Simulation summary

- an isolated pair of neutral Mg and Ba atoms, lowest electronic state found, head-on collision, by centre-of-mass energy: scalar-relativistic r²SCAN (remark: not checked against measurements) turning-point distance for a collision energy of 1 eV 2.554 angstrom, turning-point distance for a collision energy of 3 eV 2.188 angstrom, turning-point distance for a collision energy of 10 eV 1.786 angstrom, turning-point distance for a collision energy of 30 eV 1.444 angstrom, turning-point distance for a collision energy of 100 eV 1.064 angstrom, turning-point distance for a collision energy of 300 eV 0.786 angstrom
- gas-phase dissociative ionization e⁻ + Ni(MeCp)2 → Ni(MeCp)⁺ + MeCp + 2 e⁻: ωB97M-V//ωB97X-D3(BJ) (remark: not checked against measurements; a ground state's spin is unsure) thermochemical onset at 0 K 10.12 eV
- thermal ALD of Mo on Mo(110) using sequential pulses of Cp2MoH2, O2 and CH3OH, doses: 10 Pa for 2 s then 100 Pa for 10 s then 100 Pa for 10 s, with 5 s purges: a mean-field microkinetic model on optB88-vdW//rev-vdW-DF2 (worse than guessing on published processes) (remark: this model missed its lab check; the model has no sink for the precursor's carbon, so any that stays limits growth; no sign that the precursor is stable; saturation is unsure, as dense layers rebuild the surface; the window has gaps) T_max of the ALD window (temperature scan from 50 to 400 °C) 400 °C
- W(110) surface carrying 3.5 adsorbed fluorine atoms per nm², with no termination before adsorption, in-plane supercell area: 0.85 nm2: rev-vdW-DF2//r²SCAN+rVV10 (remark: r2SCAN+rVV10 missed its lab check on level shifts) E_vac − E_F 5.19 eV, shift in work function (ΔΦ) caused by the surface modification 0.19 eV
- Ga [Cmce], r2SCAN structure, axes a < c < b: DFT-PBEsol ballistic-limit conductance per cross-sectional area, current crossing the (001) plane 0.366 ×10¹⁵ S/m², ballistic-limit conductance per cross-sectional area, current crossing the (100) plane 0.642 ×10¹⁵ S/m², ballistic-limit conductance per cross-sectional area, current crossing the (010) plane 0.231 ×10¹⁵ S/m², ballistic-limit conductance per cross-sectional area, current crossing the (110) plane 0.579 ×10¹⁵ S/m², ballistic-limit conductance per cross-sectional area, current crossing the (101) plane 0.535 ×10¹⁵ S/m², ballistic-limit conductance per cross-sectional area, current crossing the (011) plane 0.338 ×10¹⁵ S/m²
- InGaZnO4 (space group R3m) with 4% Sn substitution on the In sublattice (4.9×10²⁰ cm⁻³), crystal with separate Ga and Zn layers, neutral dopants in a periodic supercell, undoped r2SCAN lattice parameters, without SOC: TASK on r²SCAN geometries (remark: the same calculation in HSE06 missed its lab check) Fermi level position above the VBM 3.299 eV, blue shift of the absorption edge 0.637 eV, optical effective mass of the conduction electrons 0.373 m_e, bare free-carrier plasmon energy 1.35 eV
- reaction TiCpCl3* + H* → TiCl3* + CpH* on Si-terminated C54-TiSi2(111): harmonic transition-state theory on RPBE//rev-vdW-DF2 (remark: the path may rise further; only an estimate, as no saddle converged) base-10 logarithm of the per-site forward rate constant in s⁻¹ at 200 °C and unit coverages -15.4, base-10 logarithm of the per-site forward rate constant in s⁻¹ at 300 °C and unit coverages -10.5, base-10 logarithm of the per-site forward rate constant in s⁻¹ at 400 °C and unit coverages -7.1, 300 °C reverse rate constant per site at unit coverages, log10(k/s⁻¹) -4.2
- trimolybdenum silicide [Pm-3n], O trapped at a vacancy of Si, O with 4 NN Mo, one host atom moved: Mo_Mo → Mo_Si: DFT-r2SCAN O Bader charge -1.15 e, oxygen atomic volume V from Bader partitioning 9.2 Å^3
- aqueous conversion of [In(OH)4(H2O)]⁻ (trigonal bipyramidal, singlet) to [In(OH)4]⁻ (tetrahedral, singlet), stoichiometry completed with H₂O(l): ωB97M-V/SMD//B3LYP-D4 with 12 explicit outer waters and a learned potential's vibrations (remark: not checked against measurements; unsure by about 10 kJ/mol) ΔG⦵ at 25 °C 9.0 kJ mol⁻¹
- intermediate in the aqueous cleavage of the Si-C bond of Si(OH)3-C≡CH (a cluster model of a low-k film, as made or after a plasma) by OH⁻, 3 further explicit waters, etchant at 1 mol/L, associative path; at this point: adduct: ωB97M-V/SMD//B3LYP-D4 Wiberg bond order between the central Si and the leaving C 0.64, IAO-derived charge of the silicon center 1.76 e, IAO charge on the leaving C -0.44 e
- pristine RuAl (110) facet, surface Al atom (bonded to 6 Ru and 4 Al, and to Cl of the adsorbate; 0.1 Å below the adsorbate-free surface's top heavy atom) beside intact adsorbed WCl6, surface coverage 1.00 nm⁻²: RPBE ΔSCF on r²SCAN+rVV10 geometries (remark: its lab check passed, but had no case like this; at best metastable, as a reacted form is lower) Al 2p3/2 CLS relative to the substrate component 0.55 eV
- Ni5Ga3 [Cmmm], with the a axis shorter than b: RPBE + Boltzmann transport (remark: the same calculation in r2SCAN missed its lab check) ρ_ph along the a axis at 373 K 18.3 micro-ohm cm, ρ_b(373 K), phonon-limited 25.1 micro-ohm cm, electrical resistivity due to phonon scattering at 373 K, current along c 20.4 micro-ohm cm, directionally averaged electron-phonon resistivity at 373 K 20.9 micro-ohm cm